- InGaAs2, recoiling Ga atom, CuAu-ordered zinc blende structure, bonded to 4 As, 144-atom cell at 0 K, kicked about 3° off [-1-1-1], 68° from pointing at a bonded neighbour, on a line that passes 2.2 Å from the In atom 3.5 Å ahead, one trajectory after a recoil of 7.57 eV: HSE06 on r2SCAN geometries (remark: not checked against measurements) max. PE over trajectory frames (perfect lattice taken as zero) 6.78 eV
- Au at the Σ3 symmetric tilt boundary with (112) boundary plane and [1-10] tilt axis in fcc Cu, one solute atom per 0.63 nm²: GGA-PBEsol (remark: only its sign in r2SCAN was checked against measurements) free-surface minus interface segregation energy per solute atom (Rice-Wang, negative = embrittling), with the most stable site on either fracture surface -0.35 eV
- single Ar atom inserted into amorphous Ti35Si22N43, mean over cells, without zero-point energy: PBEsol on rescaled r2SCAN geometries (remark: not checked against measurements; a most stable site has a host atom moved to another place, and a lower one may have been missed; leaves out a cell with no converged saddle; for H in metallic glasses such barriers are mostly above the measured ones; a learned potential made the glass) diffusion activation energy 4.05 eV
- tantalum nitride in P-6m2, rhodium dopant on a tantalum site, rich limits set by the pure elements or spontaneous vacancies, ignoring other compounds: optB86b-vdW on r2SCAN geometries (remark: not checked against measurements) defect formation energy of dissolved Rh, Ta-rich chemical potentials, bulk Rh reference 3.62 eV, defect formation energy of dissolved Rh, N-rich chemical potentials, bulk Rh reference 0.95 eV
- SiMe3Cl adsorbed on α-cristobalite SiO2(101) with 4.9 OCH3 per nm², coverage 0.61 per nm², intact: r2SCAN+rVV10 (remark: distant slab atoms move, so it may depend on the cell's size) adsorbate charge state from Bader charge analysis (net charge, electron gain negative) 0.01 e, vacuum-level change caused by the adsorbate 0.27 eV
- the reaction HCOOH* → HCO* + OH* on Ru(0001) precovered with 5.9 CH3 per nm², 1.02 nm² cell: rev-vdW-DF2 (remark: this method missed its lab check on clean surfaces' barriers; an adsorbed state may be short-lived) reverse barrier height, E_b,rev, from products at infinite separation on the surface 0.69 eV
- monoclinic hafnia in P2_1/c, interstitial fluorine atom next to a niobium dopant on a hafnium site, charge -2, spin 1, about C1 symmetry, nucleus: Nb with 7 O at 2.07 to 2.33 Å, part of the defect and with the most spin: DD-PBE0 on HSE06 geometries spin density integrated over the atom's Voronoi cell 1.470 electrons
- Ni segregant at the Ta-terminated Ir(111)/WC-type TaN(0001) coincidence interface, substituting for Ir 1.3 Å from the interface plane, one solute atom per 1.02 nm², matched at 16:13 surface cells, rotated by 13.9°, TaN strained by 2.7% and 2.7%: r²SCAN (remark: not checked against measurements; an idealized interface, with no sites tried inside the TaN) E_seg relative to a substitutional site in bulk Ir (negative if bound) -0.31 eV